Within DFT (PBEsol), a neutral O vacancy (site 3 of 8) in SiO2 [P1] (24-atom cell) is found to have an average outward relaxation of the first-neighbor shell around the defect of -0.237 Å and a largest displacement magnitude among host-lattice atoms of 0.372 Å.